Crystal & Space group & System & Functional & Remark & Result \\
\hline
dissociation of adsorbed NH3 to adsorbed NH2 and H on Mo(110) with 1.7 preadsorbed acetylacetonate ligands per nm² & - & 1.75 nm² cell, acac: acetylacetonate & RPBE//rev-vdW-DF2 & not checked against measurements; the search may have missed a lower arrangement of the layer & reaction energy (each species adsorbed separately) -0.93 eV \\
4H-carborundum & - & complex formed by a fluorine dopant on a carbon site and a missing carbon atom, hexagonal and quasi-cubic C sites, net spin 1 μB at charge +2 and 0 μB at charge +1, metastable configuration at charge +2 & HISS & it has rearranged away from the named sites & mass-weighted displacement ΔQ between the charge states (+2/+1) 2.18 amu^½ Å; largest displacement of an atom between the charge states (+2/+1) 0.25 Å \\
orthorhombic diantimony trisulfide & - & argon at an interstitial site & r2SCAN+rVV10 with HSE06 band edges & the carriers may be the host's own; a lower state may be missing; a charge may not be stable; a further charge may be stable & lowest stable charge -2 e \\
V2AlC (vanadium aluminium carbide) & P63/mmc & vacancy-mediated migration of zinc, replacing aluminum, with an aluminum-site vacancy as its partner & DFT-r2SCAN & not checked against measurements; activation energies built on it missed their lab check & migration barrier (within the (001) plane) 0.83 eV; top of the highest hop in which the guest moves (above the lowest guest-vacancy pair) 0.70 eV \\
BN & F-43m & W on B's site, charge +1, 2 unpaired electrons & PBEsol (partly with r2SCAN force constants) + T-matrix & not checked against measurements; the defect's scattering is probably a little low; a charged defect's resonance can depend on the cell's size; leaves out scattering by the defect's spin or reorientation; from a small supercell, whose images affect the defect strongly & lowest resonant phonon-scattering frequency (sharp or broad, from the scattering phase shifts) 3.2 THz \\
loss of NH3 from Mo(N(CH3)2)4(NH3)* to give Mo(N(CH3)2)4* + NH3* on Mo/N-terminated β-Mo2N(001) & - & - & optB88-vdW//rev-vdW-DF2 & the same calculation in rev-vdW-DF2 missed its lab check; the barrier may be far too high, as the path may not begin at the reactant's lowest pose; no saddle, as the path falls straight to the products; further bonds break past the saddle & energy of the proposed path's top above the adsorbed reactant 0.28 eV \\
amorphous 3:2:1 indium-gallium-zinc oxide & - & O atom (bonded to 1 In, 2 Ga and 1 Zn; 3.26 Å from the defect) at an O vacancy (charge +2; the missing O was bonded to 2 In, 1 Ga and 1 Zn; nearest metals In at 2.4 Å, In at 2.5 Å, Ga at 2.6 Å, Zn at 2.9 Å and Zn at 3.0 Å) & HSE06 on r2SCAN geometries & such values missed their lab check; a learned potential made the glass & quadrupole coupling C_Q of ¹⁷O 2.13 MHz \\
α-aluminum(III) oxide & R-3c & complex formed by a magnesium dopant on an aluminum site and copper at an interstitial site, charge -1, spin 1/2, about C3 symmetry, nucleus: O with 3 Al at 1.79 to 1.88 Å and 1 Cu at 2.14 Å, 2.38 Å from the atom with the most spin, mean of 3 alike & DFT-HSE06 & this charge is never the stable one; the sign means little, as η is near 1 & quadrupole coupling eQVzz/h of ¹⁷O 2.23 MHz; field-gradient asymmetry η 0.94 \\
otherwise bare AlN(10-10) surface & - & reaction OH* + H* → O* + H2(g) (elimination from an adsorbed fragment; the group's H leaves with the other site's H, and its O atom bonds to that site) at two bonded surface atoms (Al-OH and N-H), simulation cell of area 1.23 nm² & transition-state theory on HSE06-D3(BJ)//r2SCAN+rVV10 & not checked against measurements; its electronic state is in doubt; this method's largest rise lies between other states & log10 of the rate constant of crossing the barrier in s⁻¹ (1100 °C) -4.5; log10 of the rate constant of crossing the barrier in s⁻¹ (1350 °C) -1.8; log10 of the rate constant of crossing the barrier in s⁻¹ (1600 °C) 0.1 \\
NbAs (niobium monoarsenide) & I41md & freestanding 0.68 nm thick membrane with (112) surface orientation, made, asymmetric slab of 6 atomic layers, ordered Cl adlayer of 3.2 atoms/nm² on the Nb-terminated top surface, T = 300 K, transport along [1-10], projected onto atomic spheres & DFT-r2SCAN & magnetic here, unlike the bulk, perhaps spuriously; functionals differ widely on its moments; very sensitive to the Fermi level & share of the ballistic conductance (layer 6 from the top, As) 1.7 % \\
a shorted capacitor of wurtzite Al0.67Sc0.33N (0001) between W(110) electrodes & - & 8 cation planes thick, ordered alloy with zigzag chains of the rarer cation, bcc W strained to fit the film, abrupt single-domain model, with 1/3 N removed for each outermost cation at its top interface, polarized away from the top interface & r2SCAN+rVV10 & not checked against measurements & shift of the top interface's electron barrier from the stoichiometric interface's -0.02 eV \\
low-cristobalite SiO2(101) (single-silanol coverage: 4.9 nm⁻²) & - & band of the bend of OH bonded to Si (mixed with the Si-O stretch of OH bonded to Si; motion of the slab's own bonds; 3 modes per cell) at the reacting site after the step O-SiMe3* + AlMe3 → O-AlMe2* + SiMe4 (earlier: SiMe3(NMe2) binds at O-H and loses NMe2 as HNMe2), simulation cell of 1.6 nm² & r2SCAN+rVV10 & not checked against measurements; the product may have lower forms & infrared intensity (per cell, field normal to the surface) 260 km/mol \\
interstitial O near the a-HfO2/a-Al2O3 interface & - & 5.5 Å from interface 1 in a-Al2O3, coordinated by 1 Al and 1 O in the +1 charge state and by 3 Al in the -2 charge state & HISS & one site in one model; the same calculation in HSE06 missed its lab check & transition level above valence band of amorphous HfO2 (+1/0) 1.52 eV \\
gas-phase ion-pair formation e⁻ + CrO2(OH)(OtBu) → CrO2(OH)⁻ + OtBu⁺ (rearranged) + e⁻ & - & - & ωB97M-V//ωB97X-D3(BJ) & not checked against measurements; the double hybrid and the other functionals disagree & thermochemical threshold energy at 0 K 5.95 eV \\
gaseous InMe(OH)2 & - & name: dihydroxo(methyl)indium & G0W0@ωB97X-D3(BJ)//ωB97X-D3(BJ) & not checked against measurements & binding energy of occupied level 2 (counted from the highest, with levels of like energy grouped) 11.1 eV; binding energy of occupied level 3 (counted from the highest, with levels of like energy grouped) 11.3 eV; binding energy of occupied level 4 (counted from the highest, with levels of like energy grouped) 12.9 eV; binding energy of occupied level 5 (counted from the highest, with levels of like energy grouped) 14.5 eV; binding energy of occupied level 6 (counted from the highest, with levels of like energy grouped) 14.6 eV; binding energy of occupied level 7 (counted from the highest, with levels of like energy grouped) 15.5 eV \\
RuO4 adsorption complex on hydroxylated rutile SnO2(110) (4.7 terminal OH/nm², 4.7 bridging OH/nm²) & - & adsorbed without dissociation, 0.78/nm² & RPBE-D3//r2SCAN+rVV10 & not checked against measurements; depends on the slab's thickness & adsorption energy (negative if bound) -0.44 eV \\
the reaction Ni(CH2CHCH2)* → Ni* + CH2CHCH2* on Si-terminated NiSi2(111) precovered with 7.8 Si per nm² & - & 1.15 nm² cell & harmonic transition-state theory on optB88-vdW//rev-vdW-DF2 & the same calculation in rev-vdW-DF2 missed its lab check on clean surfaces' barriers; the surface itself rearranges; the saddle has no imaginary mode on a rigid slab; DFT didn't follow the whole path & log10 of the forward rate constant in s⁻¹ (200 °C) 2.0; log10 of the forward rate constant in s⁻¹ (300 °C) 4.1; log10 of the forward rate constant in s⁻¹ (400 °C) 5.6; log10 of the backward rate constant in s⁻¹ (300 °C, per site at unit coverages) 2.2 \\
an extra Hf atom in amorphous TiSi & - & relaxed from the largest voids, mean over sites & DFT-r2SCAN & a learned potential made the glass & Bader charge of Hf (at the easiest hop's saddle) 1.13 e; Bader volume of Hf (at the easiest hop's saddle) 16.0 Å³; magnetic moment of Hf (at the easiest hop's saddle) 0 μB; distance from Hf to its nearest atom (at the easiest hop's saddle) 2.57 Å \\
transition state of the gas-phase protolysis MnCp2 + CH3CH2OH → Mn(CH3CH2O)Cp + CpH & - & sextet path & ωB97X-D3(BJ) & - & Mn-C distance (breaking bond) 2.49 Å; Mn-C Mayer bond order (breaking bond) 0.64; H-O distance (breaking bond) 1.36 Å; H-O Mayer bond order (breaking bond) 0.29; Mn-O distance (forming bond) 1.98 Å; Mn-O Mayer bond order (forming bond) 0.51 \\
IrSi (iridium monosilicide) & Pnma & vacancy-mediated migration of copper, substitutional on the Ir site, paired with an Ir vacancy, b < a < c setting & optB86b-vdW on r2SCAN geometries & not checked against measurements; an upper bound; activation energies built on it missed their lab check & migration barrier (along [010]) 2.85 eV; upper bound on the migration barrier (in all three dimensions) 2.88 eV; top of the highest hop in which the guest moves (above the lowest guest-vacancy pair) 2.34 eV \\
baddeleyite-type hafnium(IV) oxide & - & complex formed by a sulfur dopant on an oxygen site and a tantalum dopant on a hafnium site, charge 0, spin 1/2, on the O site with 3 Hf at a mean 2.08 Å, about C1 symmetry, nucleus: O with 2 Hf at 2.06 to 2.08 Å and 1 Ta at 2.10 Å, 2.1 Å from the atom with the most spin & r2SCAN on HSE06 geometries & in a test radical the isotropic part was over 25% off the all-electron value & isotropic ¹⁷O hyperfine coupling a -2.13 MHz; axial ¹⁷O hyperfine coupling b (A∥ = a + 2b) -4.05 MHz \\
monoclinic zirconium(IV) oxide & P21/c & iron dopant on a zirconium site, total magnetic moment 5 μB for q = +1 and 4 μB for q = 0 & HSE06 + one-dimensional multiphonon theory & the spin is unsure; the host also self-traps holes; from an extrapolated curve; near or past the s-wave limit, so it only shows fast capture; such values missed their lab check badly, and real capture can be far faster & direct multiphonon capture cross-section at 300 K (hole capture at charge 0) 1.4e-14 cm²; direct multiphonon capture cross-section at 150 K (hole capture at charge 0) 1.7e-14 cm²; direct multiphonon capture cross-section at 450 K (hole capture at charge 0) 1.3e-14 cm²; direct multiphonon capture coefficient at 300 K (hole capture at charge 0) 9.2e-08 cm³/s; activation energy of the capture cross-section near 300 K (hole capture at charge 0) -0.01 eV \\
an O vacancy near the interface of orthorhombic HfO2(100) on amorphous SiO2 & - & 5.8 Å into the orthorhombic HfO2 from interface 1, at a site bonded to 3 Hf & TASK & one site in one model; shallow levels aren't counted & stable charge with the Fermi level at the VBM of orthorhombic HfO2 2 e; stable charge with the Fermi level at the CBM of orthorhombic HfO2 -2 e \\
Y diffusion along the (10-12)[1-210] symmetric tilt grain boundary in hcp Ru & - & - & DFT-r2SCAN & this method missed its lab check & segregation energy from its most stable site in bulk Ru (negative if bound) -1.51 eV \\